We ran rigid-ion Morse (force field) on CaZrSn2O7 (C2) (remark: without LO-TO splitting) and found that its ω_max(Γ) is 887 cm⁻¹. When Pt₂CdGa (P4/mmm) is calculated with PBEsol (remark: without LO-TO splitting), the ω_max(Γ) is 216 cm⁻¹. When Mo₃Ir (Pm-3n) (-2% [111] uniaxial strain) is calculated with PET-OMat-S (machine-learned potential) (remark: without LO-TO splitting), the ω_max(Γ) is 268 cm⁻¹. When KBr2 (R-3m) is calculated with r²SCAN+D3(BJ)-ATM (remark: without LO-TO splitting), the ω_max(Γ) is 224 cm⁻¹. When Hf₂MoPd (P4/mmm) is calculated with PET-MAD-S 1.6 (machine-learned potential) (remark: without LO-TO splitting), the ω_max(Γ) is 210 cm⁻¹. We ran HSE06 on ZrNi₂Si₂ (I4/mmm) (remark: without LO-TO splitting) and found that its ω_max(Γ) is 494 cm⁻¹. We ran BLYP+U on Be₃PbS₃Se (P3m1) (remark: without LO-TO splitting) and found that its ω_max(Γ) is 495 cm⁻¹. We ran PBEsol on ordered InP₀.₂Sb₀.₈ (I-4) (remark: without LO-TO splitting) and found that its ω_max(Γ) is 294 cm⁻¹. We ran PET-OMat-S (machine-learned potential) on CoSn (P2₁/m) (remark: without LO-TO splitting) and found that its ω_max(Γ) is 260 cm⁻¹. We ran r2SCAN on ordered Ge₀.₈Sn₀.₂Se₀.₆Te₀.₄ (R3m) (remark: without LO-TO splitting) and found that its ω_max(Γ) is 195 cm⁻¹. We ran PBEsol on ordered Mg₀.₈Zn₀.₂S₀.₄Se₀.₆ (Imm2) ((001) in-plane biaxial strain of +0.75%) (remark: without LO-TO splitting) and found that its ω_max(Γ) is 361 cm⁻¹. We ran r2SCAN on BeAg₂GeS₄ (I-4) (shear strain of +3.38% between the [110] and [001] directions) (remark: without LO-TO splitting) and found that its ω_max(Γ) is 518 cm⁻¹.